Simulation summary

Sc₄AuCuAgCd (space group R3̄m, no. 166), periodic 2/2 multilayer by HSE12s → electronic density of states near the Fermi level (within about 0.4 eV) 0.550 states/eV per atom